DFT results

| Crystal | Symmetry | Case | Method | Result |
|---|---|---|---|---|
| ZrSi2 | P42/nmc | (001) surface | r²SCAN | specific surface energy 1.84 J/m2 |
| manganese titanium oxide Mn$_2$TiO$_6$ | P4$_2$/mnm | temperature: 300 | r²SCAN | proportion of heat-carrying phonon scattering due to four-phonon interactions in an r2SCAN BTE calculation at 300 K 5.5 %; r2SCAN BTE mean free path Λ$_{50}$ at 50% thermal conductivity accumulation at 300 K 55.3 nm |